Simulation summary

CaGaGeH in P3m1, Zn atom occupying a Ga lattice site, 1 in 9; MACE-MPA-0+D3(BJ) (machine-learned potential); substitution energy 0.3 eV